Simulation summary

Compound	Case	Theory	Remark	Log10 of the net rate per site in s⁻¹, ignoring competing reactions (150 °C)	Log10 of the net rate per site in s⁻¹, ignoring competing reactions (250 °C)	Log10 of the net rate per site in s⁻¹, ignoring competing reactions (350 °C)
bare Ru(0001)	reaction HfCl4 → HfCl3* + Cl* at a full inhibitor layer of methanesulfonic acid (bound by MeSO3H → CH3SO3* + ½ H2; 5.7 per nm²), less one molecule per cell,, 1.57 nm² cell, gas at 10 Pa	transition-state theory on rev-vdW-DF2//r2SCAN+rVV10	not checked against measurements; a lower path may exist; a product has no bond to the surface, and might desorb; from a constrained structure, not a true saddle; includes a rearrangement of the surface; the inhibitors move aside, over an unknown barrier; the product can fall back, so it assumes a further step that takes 1 s; the top may be a constrained point on the way into the layer; with estimated vibrations	-2.0	-1.9	-3.7